crystal; symmetry; functional; remark; result
F6 Fe1 Rb2 Sb1; I4/mmm; r²SCAN+U; -; "effective mass of electrons in the (001) plane 21 m0; conduction-band effective mass along c 16 m0"
Ga1 Sr2 Zn2; C2/c; r²SCAN; -; "absorption cross section per particle volume (C_abs/V) for a small sphere immersed in water, 400 to 700 nm 25 μm²/μm³; absorption cross section per particle volume (C_abs/V) for a small sphere immersed in water, 700 to 1350 nm 4.6 μm²/μm³"
Ag1 Au1 Ge2 La1; I-4m2; r²SCAN; -; "average QTAIM atomic volume of La 22.6 Å3; average QTAIM atomic volume of Ag 19.1 Å3; average QTAIM atomic volume of Au 23.3 Å3; average QTAIM atomic volume of Ge 19.6 Å3"
C11H10ClNO2S; P-1; HSE06; -; calculated E_gap 4.65 eV
Bi2 N1 P1 Sr6; P2_1/c; r²SCAN+rVV10; -; bulk modulus B0 40 GPa
Ge3 Ir4 La2 Ti1; P-4m2; r²SCAN; -; "bare plasma frequency ωpl 2.75 eV; square root of the mean-square Fermi velocity 3.34 ×10⁵ m/s; ρ0λ product 23.2 ×10⁻¹⁶ Ω m²; ωp,min 1.67 eV; largest principal plasma frequency 3.16 eV; ρλ along the most favorable axis 17.8 ×10⁻¹⁶ Ω m²"
K1 Mg1 Na1 Te2; I-4m2; r²SCAN+SOC; -; "valence-band spin-splitting energy 120 meV; spin-orbit-induced spin splitting in the conduction band 0.00 meV; conduction band spin splitting parameter αc 0.08 eV Å"
O8 Sn3 Zn2; P6_3mc; r²SCAN; -; "single-crystal elastic constant C11 307 GPa; single-crystal elastic constant C12 131 GPa; single-crystal elastic constant C13 85.0 GPa; single-crystal elastic constant C33 153 GPa; single-crystal elastic constant C44 29.6 GPa"
Ga1 Na3 O12 S3; R-3; HSE06; -; calculated E_gap 6.96 eV
Ca1 Ga7 Ni5; Imm2; r²SCAN; -; DOS(EF) 0.49 per eV per atom
AgMoF6; P-1; r²SCAN+U; -; "mean Bader charge on silver atoms 0.89 e; mean Bader charge on molybdenum atoms 2.98 e; mean Bader charge on fluorine atoms -0.65 e"
Sc2Ti2CSb2; I4/mmm; r²SCAN; -; "average QTAIM atomic volume of Sc 12.0 Å3; average QTAIM atomic volume of Ti 10.8 Å3; average QTAIM atomic volume of C 14.2 Å3; average QTAIM atomic volume of Sb 35.7 Å3"
YAl2; P63/mmc; r²SCAN; -; "Vzz(Y) -0.61 ×10²¹ V/m²; Y quadrupolar asymmetry parameter ηQ 0.00"
Cu1 Mg4 Y1; Cmmm; r²SCAN; -; DOS(EF) 0.49 per eV per atom
neodymium cuprate; Cmce; r²SCAN shifted to the HSE06 gap; -; "n (E ∥ a, λ = 589 nm) 2.30; nb(589 nm) 2.07; refractive index for 589 nm light polarised parallel to the c-axis 2.37"
Ca2ZnF6; P21/c; r²SCAN+SOC; -; r2SCAN Eg w/ SOC 6.25 eV
Ca3Fe2Zr2SiO12; I41/acd; r²SCAN+U; -; "shear elastic modulus 64.6 GPa; modulus of elasticity in tension 166 GPa; Poisson's ratio (μ) 0.28; density 4.19 g/cc; incompressibility K 128 GPa; A^U 0.13"
Co1 Ni1 P2 S6; C2; r²SCAN+rVV10; -; ΔHf -0.40 eV/atom
B4 O12 Sc3 Yb1; P-1; r²SCAN; -; calculated E_gap 0.90 eV
Ba1 Ca1 Mn1 Te3; Cmcm; r²SCAN+rVV10 shifted to the HSE06 gap; -; "n (E ∥ a, λ = 589 nm) 2.82; nb(589 nm) 2.76; refractive index for 589 nm light polarised parallel to the c-axis 2.87"
BaAl(BO3)F2; P-62c; r²SCAN; -; "single-crystal elastic constant C11 165 GPa; single-crystal elastic constant C12 78.7 GPa; single-crystal elastic constant C13 41.0 GPa; single-crystal elastic constant C33 97.9 GPa; single-crystal elastic constant C44 42.4 GPa"
Al3 Ca2 Mg1 Pt4; P-4m2; r²SCAN; metallic, and in good metals electrons carry most of the heat; "B/G 3.60; longitudinal sound velocity 4.17 km/s; speed of sound (transverse waves) 1.87 km/s; average acoustic velocity 2.11 km/s; T_Debye 237 K; κL,min 0.62 W/(m K)"
K2ThF6; Immm; HSE06; -; calculated E_gap 9.01 eV
Pt1 S4 Ti1; P2/m; r²SCAN+rVV10; -; cohesive energy per atom with spin-orbit coupling (SOC) 4.68 eV/atom